Calculated properties

Cs2Y2NpS6 [C2/m] was studied in r2SCAN+rVV10, where its sizes of spin moments (with spin-orbit coupling, Np) equals 2.78 μB.
K3PaU2As6 [C2/m] was studied in r2SCAN+rVV10, where its sizes of spin moments (with spin-orbit coupling, U) equals 1.47 μB.